| Formula | System | Theory | Bond length from As to the ligand's amine N [Å] | Shortest bond length from As to hydroxide [Å] | Longest bond length from As to hydroxide [Å] |
|---|---|---|---|---|---|
| aqueous [As(C2H4NO2)(OH)5]⁻ | octahedral, singlet, ligand bound by 1 amine N; ligand, in any protonation state: glycinate | B3LYP-D4/C-PCM with no outer waters | 2.122 | 1.822 | 1.850 |